## CoPdB2 (space group No. 38)
MACE-MPA-0 (machine-learned potential) results
bulk elastic modulus: 226 GPa

## Cs2PdH4 (space group No. 136)
optB86b-vdW results
formation energy: -0.31 eV/atom

## Ba2Sr2P2O (space group No. 139)
PBE0 results
calculated E_gap: 1.92 eV

## CuBiSe2 (space group R3m)
r2SCAN+SOC results
formation energy: -0.17 eV/atom
measured: CuBiSe2 (phase not stated): formation enthalpy = -105.9 kJ/mol (298 K, EMF)